Simulation summary

r2SCAN+SOC gives Pt2In [Fm-3m] (at 15 GPa) a density of states within about 0.2 eV of the Fermi energy of 0.266 states/eV per atom, an average band velocity magnitude at EF of 9.922 10⁵ m/s and a H − H(P63/mmc) of 418.4 meV per atom.

r2SCAN gives Co6BGa2 [P-62m] (spins ferromagnetic) a density of states within about 0.2 eV of the Fermi energy of 0.967 states/eV per atom, a DOS spin polarization near EF of -77.65 % and a largest single-site spin moment (m_max) of 1.627 Bohr magnetons.

PBEsol gives MnPt2Al [Cmmm] (+2% biaxial strain in the (010) plane) (remark: not the ground state) a density of states within about 0.2 eV of the Fermi energy of 0.479 states/eV per atom, an average band velocity magnitude at EF of 4.492 10⁵ m/s, a DOS spin polarization near EF of -10.54 %, a largest single-site spin moment (m_max) of 3.689 Bohr magnetons, an orbital magnetic moment of the most magnetic element of 0.041 Bohr magnetons and an energy difference ΔE with respect to the unstrained lattice of 7.490 meV per atom.

r2SCAN gives rhombohedral InMgSb [No. 160] a density of states within about 0.2 eV of the Fermi energy of 0.305 states/eV per atom.

OFR2 predicts that orthorhombic SrMoO3 [No. 74] (remark: doubtful) has a density of states within about 0.2 eV of the Fermi energy of 0.398 states/eV per atom.

BEEF-vdW gives 1T-SiTe2 a density of states within about 0.2 eV of the Fermi energy of 0.473 states/eV per atom and an average band velocity magnitude at EF of 5.133 10⁵ m/s.

SG4 gives monoclinic LuC2 [No. 12] a density of states within about 0.2 eV of the Fermi energy of 0.109 states/eV per atom.

optB88-vdW gives monoclinic W2Co2NiRh [No. 5] ((001) in-plane biaxial strain of +1.6%) a density of states within about 0.2 eV of the Fermi energy of 1.034 states/eV per atom.

r2SCAN-L gives MnCrP2 [P63/mmc] (on the lattice of MnWP2) a density of states within about 0.2 eV of the Fermi energy of 0.715 states/eV per atom, a DOS spin polarization near EF of -20.65 % and a largest single-site spin moment (m_max) of 2.549 Bohr magnetons.

PBEsol+SOC predicts that tetragonal CoPtRh3Al3 [No. 99] (remark: doubtful) has a density of states within about 0.2 eV of the Fermi energy of 0.706 states/eV per atom.

TASK gives tetragonal TiPd2 [No. 139] (under uniaxial strain of -1.5% in the [100] direction) a density of states within about 0.2 eV of the Fermi energy of 0.546 states/eV per atom and an average band velocity magnitude at EF of 3.853 10⁵ m/s.

optPBE-vdW predicts that trigonal KSc2Cl6 [No. 162] (using the KSc2Br6 cell parameters) has a density of states within about 0.2 eV of the Fermi energy of 1.424 states/eV per atom.

LDA predicts that tetragonal U2Ir2Sn [No. 127] has a density of states within about 0.2 eV of the Fermi energy of 2.191 states/eV per atom, a DOS spin polarization near EF of 57.85 % and a largest single-site spin moment (m_max) of 0.809 Bohr magnetons.

TM gives tetragonal In2GaTe2S [No. 99] (pressure: 2 GPa) a density of states within about 0.2 eV of the Fermi energy of 0.386 states/eV per atom.

rev-vdW-DF2 gives trigonal SnV2Te3Se3 [No. 156] a density of states within about 0.2 eV of the Fermi energy of 0.766 states/eV per atom, a DOS spin polarization near EF of 50.38 % and a largest single-site spin moment (m_max) of 1.217 Bohr magnetons.

PBEsol predicts that L12-ordered Fe3Pt (parallel spin alignment) (remark: doubtful) has a density of states within about 0.2 eV of the Fermi energy of 1.176 states/eV per atom and a DOS spin polarization near EF of -38.67 %.